DFT results

## Sn16Cd15MnAs24P8 (space group P1, no. 1)
a learned potential, Reuss's bound at 300 K, on a structure that the potential relaxed and DFT didn't results
Reuss bulk modulus at 300 K from a machine-learning interatomic potential: 61.9 GPa

## cubic antiperovskite AlLa3N
a learned potential, Reuss's bound at 300 K, on a structure that the potential relaxed and DFT didn't results
Reuss bulk modulus at 300 K from a machine-learning interatomic potential: 74.1 GPa

## Sc2BC2 (space group I4/mmm, no. 139)
a learned potential, Reuss's bound at 300 K, on a structure that the potential relaxed and DFT didn't results
Reuss bulk modulus at 300 K from a machine-learning interatomic potential: 147.1 GPa

## Mg2TiRh3 (space group Cmmm)
a learned potential, Reuss's bound at 300 K, on a structure that the potential relaxed and DFT didn't results
Reuss bulk modulus at 300 K from a machine-learning interatomic potential: 144.3 GPa